Calculated properties

Crystal  Symmetry  Functional  Reflectance at 450 nm [%]  Reflectance at 550 nm [%]  Reflectance at 633 nm [%]  Reflectance at 650 nm [%]
Au1 Pt5 Zn2  Pbam  DFT (r2SCAN)  60  70  63  62
Co1 In2 Pd1  P4/mmm  DFT (r2SCAN)  46  46  44  43
Au1 In2 Sr2  C2/m  DFT (r2SCAN)  43  55  53  53
Nb2 Te1  P4/nmm  r2SCAN+rVV10  46  51  56  56